Calculated properties

Task: estimate the HSE06+SOC result for the junction between AlSb0.125As0.875 and AlSb0.625As0.375 on a (001) InP substrate.
Answer: barrier height for electrons going from the first layer to the second layer 0.269 eV, barrier height for holes going from the first layer to the second layer -0.392 eV, calculated band gap Eg of the first layer 1.537 eV and calculated band gap Eg of the second layer 1.414 eV